Computed values

r2SCAN with HSE06 band edges run on Ca3WO6 in R-3, C on O's site, site 18f at 0.03 0.19 0.4 (remark: further charges may be stable) finished: emission width at 300 K (hole capture at charge +1) = 0.75 eV
r2SCAN+rVV10 run on Sb0.75Bi1.25Se3 in Pnma, orthorhombic, chemically disordered alloy finished: mixing energy = 0.2 meV/atom, interaction parameter = 0.002 eV per shared site, density = 6.93 g/cm³, volume above Vegard's law = 0.2 %